{"compound": "Am4NiCu3", "space_group": "Pm", "method": "DFT (r2SCAN)", "Am 6d orbital occupancy per atom": 2.0, "barycentre of the filled part of the Am 6d band referenced to the Fermi energy [eV]": -2.19, "Am 5f orbital occupancy per atom": 6.7, "barycentre of the filled part of the Am 5f band referenced to the Fermi energy [eV]": -0.64, "Ni 3d orbital occupancy per atom": 8.9, "barycentre of the filled part of the Ni 3d band referenced to the Fermi energy [eV]": -1.71}